Calculated properties

Compound & Symmetry & System & Theory & Remark & Result \\
\hline
vitreous Ga$_{2}$O$_{3}$ & - & reaction Ga-O + HF → Ga-F + H-O of one molecule with one Ga-O bond, attack on the Ga of an GaO4 unit at one 1.79 Å bond chosen for a low saddle point, leaving O shared by 2 Ga with a bridging angle of 103° & r²SCAN+rVV10 & a learned potential made the glass; other bonds change too; the molecule falls apart with next to no barrier; the attacked bond doesn't fully break & reaction-energy zero-point correction ΔZPE (free gas and pristine glass as reference) 0.11 eV \\
hydroxylated m-HfO$_{2}$($\bar{1}$11) (2.3 terminal OH and 2.3 μ-OH per nm²) & - & band of the antisymmetric Mo-O stretch of O bonded to Hf and Mo (the higher in wavenumber of 2 such; 2 modes per cell) at the reacting site after the step O-H* + O-MoO2Cl* → (O)2MoO2* + HCl (earlier: MoO2Cl2 binds at O-H and loses Cl as HCl), cell area 1.3 nm² & PBEsol & not checked against measurements; other bonds also changed, which the equation doesn't show; the product may have lower forms & I$_{IR}$ per cell (E ⊥ surface) 5.0 km/mol \\
amorphous multicomponent oxide with In, Ga and Zn cations in a mole ratio of 1:3:6 & - & In atom (bonded to 5 O; 3.47 Å from the defect) at interstitial H (charge +1; as a hydroxyl; nearest metals Zn at 2.3 Å, Ga at 2.5 Å, Ga at 2.6 Å, Zn at 2.7 Å and Ga at 3.1 Å) & r²SCAN & not checked against measurements; a learned potential made the glass; without the cell's charged background, about 0.2 eV higher per unit of positive charge; with the core hole its sign may differ & initial-state In 1s core-level binding energy shift relative to the In average in the defect-free film 0.54 eV; In 1s binding energy shift in the initial-state approximation, relative to the same atom without the defect 0.09 eV \\
Si(111), with one H on each top Si atom & - & etch step (*Si)GeF3 → *SiF + GeF2(g) (GeF2 leaving), 1.15 nm² cell & transition-state theory on RPBE//r²SCAN+rVV10 & r2SCAN+rVV10 missed its lab check on barriers & log (base 10) of the elementary rate constant for barrier crossing, in 1/s, at a temperature of 25 °C -3.9; log (base 10) of the elementary rate constant for barrier crossing, in 1/s, at a temperature of 250 °C 3.4; log (base 10) of the elementary rate constant for barrier crossing, in 1/s, at a temperature of 600 °C 7.3 \\
H$_{2}$SO$_{4}$-facilitated splitting of the Si–N linkage of Si(NHSiH$_{3}$)$_{2}$(OH)-NHSiH$_{3}$ (a molecular model of silicon nitride) by water in aqueous media & - & with 3 extra water molecules treated explicitly, 1 mol L⁻¹ preassembled etchant, via an associative pathway & PBE0-D3(BJ)/SMD//B3LYP-D4 & this method missed its lab check & complexation free energy at 25 °C (reactant complex minus separated reactants) 5.8 kJ mol⁻¹ \\
amorphous indium-zinc oxide (1:1 In:Zn) & - & O atom (bonded to 2 In and 2 Zn; 3.96 Å from the defect) at interstitial H (charge +1; as a hydroxyl; nearest metals Zn at 2.3 Å, Zn at 2.3 Å, Zn at 2.6 Å, Zn at 2.9 Å and In at 3.0 Å) & r²SCAN & such values missed their lab check; a learned potential made the glass & ¹⁷O quadrupolar coupling constant C_Q 2.58 MHz; EFG asymmetry parameter η 0.78 \\
Mg_1 on Pt(111) & - & - & r²SCAN+rVV10 & this method missed its lab check on metal adatoms; the program warned about an electronic state & adatom adsorption energy, E$_{ads}$ = E(slab+atom) − E(slab) − E(atom) -3.507 eV \\
reaction Ni(EtCp)2(g) + 5 CH3CH2OH(g) → Ni(s) + 5 CH3CHO(g) + 7 C2H4(g) & - & - & RPBE//rev-vdW-DF2 & this method missed its lab check, putting depositions too far uphill & ΔE$_{rxn}$ (electronic) 3.84 eV; ΔG at 200 °C with each gas at 1 bar -1.78 eV; ΔG at 300 °C with each gas at 1 bar -2.77 eV; ΔG at 400 °C with each gas at 1 bar -3.76 eV \\
BN & F-43m & recoiling B atom, bonded to 4 N, 184-atom cell at 0 K, kicked about 3° off [111], 3° from pointing at a bonded neighbour, on a line that passes 0.1 Å from the N atom 1.6 Å ahead & r²SCAN molecular dynamics & not checked against measurements; from the kinematics of one head-on collision with a free atom & threshold Xe ion energy for any lasting displacement damage 133 eV; E$_{min}$ of electrons to transfer E$_{d}$ (any surviving defect) 159 keV \\
inward diffusion of C at the W(100) surface & - & 1.2 C atoms/nm², from its most stable site up to 2.15 Å deep to that 2.15 to 4.3 Å deep & RPBE on rescaled rev-vdW-DF2 geometries & not checked against measurements; not the effective barrier, as the route passes a lower minimum that would trap the atom & saddle-point energy relative to the initial site, ZPE not included 2.58 eV \\
YAl3N4 & Cm & Nb on Y's site, an ordered alloy & HSE06 & less sure for a partly filled d or f shell; the host's gap may be too narrow & (2+/+) charge transition level above the VBM 2.61 eV; (2+/+) charge transition level below the CBM 1.12 eV; (+/0) charge transition level above the VBM 3.13 eV; (+/0) charge transition level below the CBM 0.60 eV \\
low quartz (silicon(IV) oxide) & - & F$_\text{i}$-Ge$_\text{Si}$, lowest-energy structure taken separately for each charge & DD-r²SCAN & not checked against measurements & (0/−) charge transition level above the VBM 3.48 eV; pressure coefficient of ε(0/-1) − E$_{V}$ 51 meV/GPa; rate of change with pressure of E$_{C}$ − E$_{T}$ for the (0/-1) level 78 meV/GPa \\
Al$_{2}$Sc & Fd$\bar{3}$m & freestanding [110]-oriented nanowire, 1.19 nm in diameter,, 33 atoms/cell, cell formula Al$_{22}$Sc$_{11}$ & PBEsol on rescaled r²SCAN geometries & - & Fermi-level DOS per atom 0.901 states/(eV atom) \\
cleavage of the Hf–O bond by aqueous HF$_{2}$⁻ in the Hf(OH)$_{3}$-OHf(OH)$_{3}$ cluster model of HfO$_{2}$ & - & 2 additional explicit water molecules, 1 M etchant, pathway in which the metal first binds the incoming group & LC-ωPBE-D3(BJ)/SMD//B3LYP-D4 & this method missed its lab check; includes the metal's uptake of water; the metal may hold too few waters; forms with a further bridge, which can be much lower, were left out & Gibbs free energy of TS3 (Hf-F bond formation) relative to the separated reactants at 25 °C -98.5 kJ mol⁻¹ \\
P occupying a lattice site of Si with additional H near the interface between a film of HfO$_{2}$ and its Si(001) substrate & - & 0.4 Å deep in Si, interface 1, top HfO$_{2}$/Si(001) interface & HISS & one site in one model; includes a wider rearrangement of the stack; the same calculation in HSE06 missed its lab check & thermodynamic transition level ε(0/-2) relative to the Si valence band maximum 0.99 eV \\
interface-adjacent H interstitial at the coherent Al$_{0.5}$Ga$_{0.5}$N/GaN(0001) heterointerface & - & 2.6 Å into the Al0.5Ga0.5N from interface 2, the N face, (000-1), of GaN against Al0.5Ga0.5N, bonded to 1 Ga + 1 N at charge +1, bonded to 1 Al + 2 Ga at charge -1 & HSE06 & one site in one model & net spin magnetic moment in charge state -1 0.00 Bohr magnetons; shortest bond distance from the H atom, to a neighbouring Al, charge state -1 1.764 Å; intrinsic atomic orbital (IAO) partial charge of H in charge state -1 -0.28 e \\
single sodium atom on free-standing graphene with a C monovacancy under a 4% biaxial tensile strain & - & - & rev-vdW-DF2 on r²SCAN+rVV10 geometries & the same calculation in r2SCAN+rVV10 missed its lab check & E$_{bind}$ at the most favourable binding site, free-atom reference, positive when bound 2.25 eV; ΔE$_{TS}$ for atom permeation, referenced to the gas-phase atom 1.86 eV; most favourable site energy, adatom on the perfect sheet taken as zero -1.16 eV; transition-state energy of through-layer migration, adatom on the pristine layer as reference 2.95 eV \\
SiH$_{4}$(a) → SiH$_{3}$(a) + H(a) on Si-terminated t-MoSi$_{2}$(112) predosed to a coverage of 8.1 Cl atoms/nm² & - & surface cell area 1.24 nm² & optB88-vdW//rev-vdW-DF2 & the same calculation in rev-vdW-DF2 missed its lab check on clean surfaces' barriers; the layer has a lower arrangement that the search missed; the surface itself rearranges; the layer rearranges into a higher form than its reference, and a lower one may exist; may include a further rebuilding of the surface; a lower path, on which other bonds change too, may exist & transition-state energy relative to the gas-phase reactant 1.09 eV; change in apparent activation energy relative to the clean surface, both measured from the gas phase 0.81 eV \\
the reactant complex of the gas-phase ligand exchange NbHF4 + AlH3 → NbH2F3 + AlH2F & - & singlet & r²SCAN-D4//ωB97X-D3(BJ) & not checked against measurements & H − H(separated reactants) at 298 K -109.2 kJ mol⁻¹ \\
reaction Rh(CH2CHCHCH2)(Cp)* → Rh(CH2CHCCH2)(Cp)* + H* on Rh(111) precovered with 5.7 NH per nm² & - & surface cell area 1.57 nm² & rev-vdW-DF2 & - & d(C–H) at the transition state for the bond being cleaved 1.85 Å; magnitude of the TS imaginary frequency with the slab atoms held fixed 322 cm-1; net adsorbate charge at the transition state from Bader analysis -0.31 e; ZPE correction to E$_{a}$,fwd -0.17 eV \\
amorphous In-Zn oxide (In:Zn = 5:1) & - & In atom (bonded to 5 O; 3.85 Å from the defect) at an O vacancy with one H 2.8 Å away (charge -1; as H on metal; the missing O was bonded to 3 In; the metals nearest to the vacant site are In at 1.5 Å, In at 1.9 Å, In at 2.3 Å, In at 2.8 Å and In at 3.4 Å) & LAK on r²SCAN geometries & such values missed their lab check, which had only other elements; a learned potential made the glass; metals trap two of the electrons, and in HSE06 such forms are almost never as stable as charge +1 & ¹¹⁵In nuclear quadrupole coupling constant (C_Q) 84 MHz \\
amorphous gallium-zinc oxide (5:1 Ga:Zn) & - & in the absence of defects & HSE06 ΔSCF on r²SCAN geometries & such values missed their lab check; a learned potential made the glass & shift of the mean BE(O 1s) − BE(Zn 2p) versus crystalline ZnO, maximum over 8 quenched samples 0.17 eV; sample-to-sample variation (1σ) of the shift in the average O 1s minus Zn 2p binding-energy separation for 8 quenched samples 0.1 eV \\
HfB$_{2}$ (hafnium diboride) & P6/mmm & Ag$_\text{B}$ center & optB86b-vdW on r²SCAN geometries & not checked against measurements; may not be converged with the cell's size & solution energy of Ag relative to bulk Ag and bulk B 5.88 eV \\
a-InGaZnO$_{4}$ containing one V_O (cooling rate = 3 K/ps) & - & site average & HISS & a learned potential made the glass; not checked against measurements; leaves out sites that trap nothing, so probably too deep for the whole film; some of its traps are shallow in r2SCAN, and may ionise in a larger cell & (2+/0) charge transition level below the CBM 0.11 eV; position of the +2/0 charge-state transition below the conduction band bottom, once each charge state has taken any downhill hop 0.03 eV \\
fluorinated (110) facet of rutile-phase TiO$_{2}$ bearing 5.2 terminally bonded and 5.2 bridge-bonded fluorine atoms per nm² & - & etch step *TiF + *O + HF(g) + H2O(g) → *TiF-F + *O-H + H2O(g) (HF splitting its H-F bond over TiF and O, with H2O as the proton's relay), 1.15 nm² surface cell & ωB97M-V//r²SCAN+rVV10 & not checked against measurements; a higher saddle may lie on the way; sensitive to the slab's thickness; the saddle covers only a later part of the step; the surface is metastable, as it has a lower form & intrinsic activation energy (relative to the adsorbed reactant) 1.02 eV; ΔE$_{TS}$ (relative to the separated reactants) 0.23 eV \\
surface-hydroxylated (0001) α-Al$_{2}$O$_{3}$ (areal density of bridging OH = 15.3 nm⁻²) & - & surface O atom (bonded to 2 Al, and to Si of the adsorbate; level with the adsorbate-free surface's top heavy atom; one of 3 alike) beside the adsorbed product of the step O-H* + (O)2SiHCl* → (O)3SiH* + HCl (earlier: SiHCl3 binds at O-H and loses Cl as HCl, then the grafted group loses Cl as HCl to another O-H), adsorption density 0.73 nm⁻² & r²SCAN ΔSCF on r²SCAN+rVV10 geometries & its lab check passed, but had no case like this; the product may have lower forms & O 1s binding energy (referenced to the vacuum level of the adsorbate-free surface, calibrated to one measured line) 534.96 eV; O 1s core-level shift with respect to the substrate line 0.72 eV; O 1s BE shift from the substrate line (initial-state part only) 0.20 eV; O 1s final-state shift vs. the substrate line 0.52 eV \\
amorphous multicomponent oxide with In, Ga and Zn cations in a mole ratio of 1:2:1 & - & Ga atom (bonded to 4 O at 1.82 to 1.93 Å) (the higher in coupling of 2 such), quenched structure 7, no defects & r²SCAN with semicore states & such values missed their lab check; a learned potential made the glass & NQCC C_Q for Ga-71 21.3 MHz \\
the reaction Ru(dmbd)(CO)3* + O* → Ru(CH3C(CH)C(CH2)CH3)(CO)3* + OH* on Ru(10-15) & - & dmbd: 2,3-dimethylbutadiene & optB88-vdW//rev-vdW-DF2 & the same calculation in rev-vdW-DF2 missed its lab check; the barrier may be far too high, as the path may not begin at the reactant's lowest pose & activation barrier with respect to the separately adsorbed reactants 1.74 eV \\
rhombohedral perovskite lanthanum aluminium oxide & - & V$_\text{La}$ center, net magnetization 1 μB (q = -2), 0 μB (q = -3) & HSE06 & - & (2−/3−) charge transition level above the VBM 0.79 eV; (2−/3−) charge transition level below the CBM 4.68 eV \\
the aqueous cleavage of the Si-O bond of Si(OSiH3)F2-OSiH3 (a cluster model of SiO2) by HF2⁻ & - & 1 further explicit water, etchant at 1 mol/L, associative path & PBE0-D3(BJ)/SMD//B3LYP-D4 & this method missed its lab check; with so few waters the separated reactants lie too high, so the etchant seems too reactive & Gibbs energy ΔG of the post-reactive complex relative to the reactants at infinite separation (25 °C) -3.5 kJ mol⁻¹ \\
(2×1)-reconstructed Si$_{0.5}$Ge$_{0.5}$(100) surface with one H bonded to each dimer atom and 0.8 HCl per nm² added afterward & - & recoil ejection of SiCl from the surface, outward-normal kick to the whole SiCl group, 1 Si-Si and 2 Si-Ge bonds to the surface, Si 1.93 Å below the highest atom, 1.22 nm² cell, 0 K, one trajectory, 8.763 eV recoil & r²SCAN molecular dynamics & - & greatest atomic displacement in the substrate at the instant the recoiling SiCl escapes 1.48 Å \\
lone O ad-atom directly on GaAs(110), with no layer in between & - & - & r²SCAN+rVV10 & - & minimum adatom–Ga distance in the ground-state adsorption geometry 1.80 Å; height above the topmost atom of the clean surface at the most stable adsorption site 0.35 Å; Bader charge at the most stable site -1.20 e; unsigned Hirshfeld spin moment of the adatom in its ground-state adsorption site 0.00 Bohr magnetons \\